WMoS3Se, sheet by PBE0@PBE => computed smallest direct gap 2.865 eV
cubic hafnium oxide by GW (G0W0@PBE) => computed band gap 5.33 eV; vs lab value: HfO2 (amorphous): band gap = 5.7 eV (electron energy loss spectroscopy)
Mo2As3 [C2/m, monoclinic] by DFT-PBEsol => mean distance from the Mo site to its first shell of neighbours 2.731 Å
Co3NiSi4 [R3, rhombohedral], -3% uniaxial strain along [1-100] by MACE-MPA-0 (machine-learned potential) => volume 10.7 Å³ per atom
ordered CuIn0.5Ga0.5O2 [P-3m1, trigonal] by DFT (LDA) => volume 12.1 Å³ per atom
β-silicon nitride, -1% biaxial strain in the (10-10) plane by PET-OMat-S+D3(BJ) (machine-learned potential) => energy relative to the unstrained cell 3.063 meV/atom, mean in-plane stress, positive in tension -4.782 GPa
half-Heusler lithium zinc nitride by DFT-PBE => density 4.797 g/cm³, mean distance to the nearest neighbour 2.133 Å, lattice constant a 4.926 Å, mean distance from the N site to its 8 nearest neighbours 2.133 Å; vs lab value: density = 4.61 g/cm³ (antifluorite type), a = 4.877 Å (C1_b, ordered)
Y2SiWO8 [I-4, tetragonal] by DFT-PBEsol => electron effective mass 2.03 electron masses
Ba2HfPbO6 [P4/mmm, tetragonal] by DFT (LDA) => computed smallest direct gap 1.073 eV
SiO2 [P6222], +1.5% uniaxial strain along [1-100], other dimensions held by DFT-PBE (remark: doubtful) => hole mass (harmonic mean over directions) 3.069 m_e
LiGaSTe [Pm, monoclinic] by PET-OMat-S (machine-learned potential) (remark: doubtful: the cell's symmetry or starting geometry may have kept it from a lower structure; without LO-TO splitting) => highest zone-center phonon 491 cm⁻¹
MnB2O4 [C2/c, monoclinic] by PBE+U => volume 8.7 Å³ per atom